Within optB86b-vdW, a bilayer of GaSe-type GaInS2 (S-Ga-In-S from the bottom) on SnS2 in AbC BccB stacking (registry given bottom first, anions in caps, strained to a shared lattice constant a) (remark: not checked against measurements) is found to have a calculated band gap of 0.90 eV.
Within r²SCAN+rVV10, parallel CdI2-type PbCl2 bilayer, AbC BcA stacking (sites lettered from the bottom, anions in capitals) (stacking listed bottom to top, anions in uppercase) (remark: not checked against measurements) is found to have a calculated band gap of 3.46 eV.
Within HSE06 on r²SCAN+rVV10 geometries, antipolar orthorhombic (Pbca) Hf0.5Zr0.5O2 with Si on 6.25% of the cation sites and Ce on 6.25% of the cation sites (stress-free, one quasi-random Hf14Zr14Si2Ce2O64 cell) (remark: not checked against measurements) is found to have a calculated band gap (counting any defect levels) of 3.79 eV.
monoclinic (P21/c) ZrO2 with Y on 6.25% of the cation sites and Mo on 3.12% of the cation sites (stress-free, one quasi-random Zr29Y2MoO64 cell) was studied in hybrid DFT (HSE06) (remark: not checked against measurements), where its calculated band gap (counting any defect levels) equals 3.33 eV.
zinc blende BeO with Mg on 41.7% of the cation sites (stress-free, one quasi-random Be28Mg20O48 cell) was studied in DFT (r2SCAN) (remark: the same calculation in HSE06 missed its lab check), where its calculated band gap (counting any defect levels) equals 5.59 eV.
Within DFT-PBEsol, oxygen-substituted layered hexagonal Al0.75Sc0.25N, held flat, with O on 6.25% of anion sites and charge-compensating vacancies on 2.08% of cation sites (-3% biaxial strain relative to the wurtzite phase's (0001) plane, one Al35Sc12N45O3 SQS cell) (remark: the same calculation in HSE06 missed its lab check) is found to have a calculated band gap (counting any defect levels) of 1.92 eV.
Within HSE06 on r²SCAN+rVV10 geometries, rock salt AlN with Li on 4.17% of the cation sites and Si on 8.33% of the cation sites (stress-free, one quasi-random Al42Si4Li2N48 cell) (remark: this method missed its lab check) is found to have a calculated band gap (counting any defect levels) of 5.07 eV.
Within HSE06 on r²SCAN+rVV10 geometries, tetragonal P42/nmc ZrO2 with Sn substituting 6.25% of the cations (Zr30Sn2O64 SQS supercell, one configuration, matched to the polar phase's (001) plane at -2% biaxial strain, own lowest-energy orientation) (remark: not checked against measurements) is found to have a calculated band gap (counting any defect levels) of 5.66 eV.
Within HSE06 on r²SCAN+rVV10 geometries, ZrO2 in the tetragonal P42/nmc structure with Pr replacing 12.5% of the cations, charge-balanced by vacancies on 3.12% of the O sites (relaxed lattice parameters and positions (zero stress), one Zr28Pr4O62 SQS, no configurational averaging) (remark: not checked against measurements; 4f levels left out) is found to have a calculated band gap (counting any defect levels) of 5.47 eV.
Within DFT (r2SCAN), antipolar ZrO2 (Pbca, No. 61) with 3.12% N occupancy of the anion positions and 1.56% of the O positions unoccupied to compensate (Zr32O61N2 supercell in its lowest-energy orientation, clamped to the -2% biaxially strained (001) plane of the polar phase) (remark: not checked against measurements) is found to have a calculated band gap (counting any defect levels) of 3.65 eV.
antipolar orthorhombic (Pbca) Hf0.25Zr0.75O2 with La on 12.5% of the cation sites and compensating vacancies on 3.12% of the O sites (stress-free, one quasi-random Zr21Hf7La4O62 cell) was studied in DFT (LDA) (remark: not checked against measurements), where its calculated band gap (counting any defect levels) equals 3.72 eV.
polar orthorhombic (Pca21) HfO2 with La on 3.12% of the cation sites, Y on 3.12% of the cation sites and compensating vacancies on 1.56% of the O sites (stress-free, one quasi-random Hf30LaYO63 cell) was studied in HSE06 on r²SCAN+rVV10 geometries (remark: not checked against measurements), where its calculated band gap (counting any defect levels) equals 5.03 eV.